Calculated properties

Formula	Case	Method	Remark	Adsorption energy (negative if bound) [eV]
InEt3 adsorbed on α-cristobalite SiO2(101) with 4.9 single silanols per nm²	associative (non-dissociative) adsorption at 0.61 nm⁻²	HSE06-D3//r²SCAN+rVV10	the same calculation in r2SCAN+rVV10 missed its lab check	-1.06